{"compound": "monoclinic tantalum niobium vanadium carbide Ta3Nb2VC6", "space_group": "C2/m", "system": "neutral vacant Nb site (Va(Nb)), 36-atom supercell, referenced to the pure elements", "method": "PET-MAD-S 1.6 (machine-learned potential)", "formation energy [eV]": 4.08}
{"compound": "CsCuF3", "space_group": "I4/mcm", "system": "(100) surface, 6.5 Å film", "method": "rev-vdW-DF2", "remark": "doubtful: it includes the strain energy of another functional's geometry", "specific surface energy [J/m^2]": 0.36}
{"compound": "H2ZnSO5", "space_group": "C2/c", "system": "neutral Zn-on-S antisite, 36-atom cell", "method": "optB88-vdW", "M_tot per cell [Bohr magnetons]": 4, "maximum atom-resolved spin moment [Bohr magnetons]": 0.891}
{"compound": "rhombohedral Ta2V3Mo intermetallic", "space_group": "R-3m", "system": "neutral N in an interstitial position (N(i)), 24-atom supercell, referenced to the pure elements", "method": "hybrid DFT (HSE06)", "remark": "doubtful: it includes the strain energy of another functional's geometry", "formation energy [eV]": -0.71}
{"compound": "cubic CaLaPdAu intermetallic", "space_group": "F-43m", "method": "DFT (r2SCAN)", "ΔE_f [eV atom⁻¹]": -0.80}
{"compound": "monoclinic TiSn3S4Te4", "space_group": "Cm", "system": "neutral vacant S site (Va(S)) (site 3 of 3), 24-atom supercell, referenced to the pure elements", "method": "hybrid DFT (HSE06)", "remark": "doubtful: it includes the strain energy of another functional's geometry", "formation energy [eV]": 0.03}
{"compound": "VSnS4", "space_group": "Pmn21", "method": "rVV10", "volume per atom [Å³ per atom]": 21.3}
{"compound": "orthorhombic Nd2Ni2Al intermetallic", "space_group": "Immm", "method": "SevenNet-0 (machine-learned potential)", "volume per atom [Å³ per atom]": 20.3}
{"compound": "HfSn2SiO8", "space_group": "Immm", "system": "(001) surface, 10.0 Å film", "method": "DFT (r2SCAN)", "IP [eV]": 7.04}
{"compound": "hexagonal cobalt silicide Co3Si", "space_group": "P63/mmc", "system": "Ge-for-Si substitution (Ge(Si)), 1/6 substitution", "method": "DFT (r2SCAN)", "electronic DOS in a window of about ±0.4 eV centered on the Fermi energy [states/eV per atom]": 1.081}
{"compound": "tetragonal titanium indium carbide Ti4In2C(001) slab", "space_group": "I41/amd", "system": "6.4-Å-thick slab", "method": "DFT (LDA)", "electronic DOS in a window of about ±0.2 eV centered on the Fermi energy [states/eV per atom]": 1.015}
{"compound": "tetragonal ordered Hf0.2Zr0.8N", "space_group": "I4/mmm", "method": "revTPSS", "electronic DOS in a window of about ±0.4 eV centered on the Fermi energy [states/eV per atom]": 0.319}